First-principles data

With HSE06 on r2SCAN geometries, we obtain for Lu-substituted InGaZnO4 (R3m, 25% of the Zn sublattice, 3.1×10²¹ cm⁻³) (layered Ga/Zn ordering, periodically repeated neutral impurities, r2SCAN lattice of the pure host crystal, spin-orbit coupling not included) (remark: not checked against measurements) a free-electron-to-donor ratio n/ND of 1 and a calculated energy gap of the pure host crystal of 2.996 eV.